With MACE-MPA-0 (machine-learned potential), we obtain for Bi2 Mn6 Ni1 [P-62m, #189] (-3% biaxial strain in the (10-10) plane, other dimensions held) a strain energy per atom of 15.82 meV atom⁻¹ and an avg. in-plane stress (+ = tension) of -5.469 GPa.
Calculations on GaAl2BAs4 [Imm2] with DFT-r2SCAN yield a density of states N(E) averaged over approximately E_F ± 0.2 eV of 0.295 states/eV per atom.
Calculations on Au2 Cu1 P1 [P4/mmm, #123] with PET-MAD-S 1.6 (machine-learned potential) yield an elastic modulus C44 of 23.73 GPa and a Poisson's ratio (Voigt–Reuss–Hill average) of 0.417.
Calculations on Ag3 Bi1 Se4 [I-42m, #121] (-2.4% biaxial strain in the (001) plane) with DFT-r2SCAN yield a density of states N(E) averaged over approximately E_F ± 0.2 eV of 0.520 states/eV per atom, a strain energy per atom of 2.967 meV atom⁻¹ and an avg. in-plane stress (+ = tension) of -0.670 GPa.